DFT results

Si(110) with adsorbed H covering the rest of the surface, gain peak (mostly the Si-H stretch of SiH bonded to Si) in the infrared difference spectrum (after less before, reacting groups only, field normal to the surface, 20 cm-1 line width) of the step SiH2CH3* → SiH* + CH4(g) (at two bonded surface atoms (Si-SiH2CH3 and Si-H)), in-plane cell area of 1.3 nm² | r2SCAN+rVV10 (remark: not checked against measurements; this method's intensities are noisy on Si and Ge, and weak ones by twofold or more; the product may have lower forms) | per-cell gain in infrared absorption intensity, given as that of one equally tall line: 4.8 km/mol